Calculated properties

- Ni2Pt4GeSi2 (Pm), point defect In_Si (site 2 of 2), site fraction 1/8: r2SCAN ΔE_sub 1.8 eV
- Ge6SiC (R3m), (11-20) surface, 5.7 Å film: PBEsol DOS within ~0.2 eV of EF 0.263 states/eV per atom
- Cu2MgP2O8 (P1), point defect Ge_P (site 2 of 2), site fraction 1/8: PBEsol a 4.826 Å, length of lattice vector b 5.330 Å, unit-cell parameter c 6.353 Å, average distance from the dopant site to its 4 nearest neighbors 1.764 Å, ΔV/V (per-atom volumes) 0.529 %
- Sr2SnSb2 (P4/mbm), (100) surface, 16.4 Å film: HSE06 (remark: doubtful) DOS within ~0.2 eV of EF 0.217 states/eV per atom